| crystal | space group | method | result |
|---|---|---|---|
| copper zinc chromium selenide (CuZnCr4Se8) | F-43m | PBEsol+DMFT at 600 K with a fixed double counting, paramagnetic | paramagnet's gap by DMFT 0.0 eV; largest instantaneous local moment along one axis by DMFT 3.43 μB; lasting local moment by DMFT 3.21 μB |
| Y-Re-Fe compound YReFe11 | Imm2 | r²SCAN+DMFT at 600 K with a fixed double counting, paramagnetic | paramagnet's gap by DMFT 0.0 eV; largest instantaneous local moment along one axis by DMFT 2.35 μB; paramagnet's largest lasting local moment along one axis by DMFT 1.67 μB |